optB88-vdW run on Sc2InGaAl2N6 (space group C2, No. 5) (remark: doubtful: it includes the strain energy of another functional's geometry) finished: energy of mixing from ScInAlN3 and ScGaAlN3 in the Imm2 structure = 8.598 meV/atom